Within r²SCAN+rVV10, GaHfSe3 (space group C2/m) is found to have an energy of a vacancy of Se in a face of 2.77 eV. orthorhombic CuAsSe (space group Pbcn) was studied in r²SCAN+rVV10, where its energy of a vacancy of Se in a face equals 1.31 eV. Within r²SCAN+rVV10, trigonal ThSe2 (space group P-3m1) (element: Se) is found to have an energy of a vacancy of Se in a face of 4.83 eV.